1. interstitial H near the interface of SiO2 with the polar 4H-SiC faces, (0001) and (000-1), 7.0 Å into the 4H-SiC from interface 2, the C face, (000-1), of 4H-SiC against SiO2, bonded to 1 C + 1 Si at charge +1, bonded to 4 Si at charge -1: HISS (remark: one site in one model; shallow levels aren't counted) equilibrium charge state for EF = E_VBM of 4H-SiC 1 e, stable charge q for a Fermi energy at the 4H-SiC conduction-band edge -1 e